Calculated properties

When NiTa3 (Pm-3n, cubic) (at the lattice parameters of Ta3Pd) is calculated with DFT-PBEsol (remark: without LO-TO splitting), the maximum zone-center phonon frequency (no LO-TO splitting) is 253 cm⁻¹. We ran DFT-r2SCAN on NbS (P-6m2, hexagonal) (under biaxial strain of +1% in the (10-10) plane) (remark: without LO-TO splitting) and found that its maximum zone-center phonon frequency (no LO-TO splitting) is 354 cm⁻¹. We ran DFT-PBEsol on MgCu2SiO3Se (Cm) (remark: without LO-TO splitting) and found that its maximum zone-center phonon frequency (no LO-TO splitting) is 895 cm⁻¹. When CMo3NRu (Imm2, orthorhombic) is calculated with SevenNet-0 (machine-learned potential) (remark: without LO-TO splitting), the maximum zone-center phonon frequency (no LO-TO splitting) is 533 cm⁻¹.